Simulation summary

At the r2SCAN meta-GGA level, Cu1 Sb2 Zn1 (Amm2, no. 38) shows a reflectance (λ = 450 nm) of 51 %, a reflectance (λ = 550 nm) of 62 %, a reflectance (λ = 633 nm) of 66 % and a reflectance (λ = 650 nm) of 65 %.
According to r2SCAN meta-GGA, ordered Hf2.5Ti0.5Ru2 (P4/mmm, no. 123) has a maximum ρλ over the transport axes of 34.2 ×10⁻¹⁶ Ω m².
At the r2SCAN+rVV10 shifted to the HSE06 gap level, C10H14FN5O5 (P2_1, no. 4) shows a refractive index at 589 nm for light polarized along b of 1.53, an index of refraction at 589 nm for light polarized 32° from the c-axis of 1.77 and a principal refractive index at 589 nm (46° from a) of 1.83.
According to r2SCAN meta-GGA, Ga4 Mg1 Sc5 (P4/mmm, no. 123) has a real part of the dielectric constant at a wavelength of 633 nm of -3.0 and an imaginary permittivity ε″ at 633 nm of 25.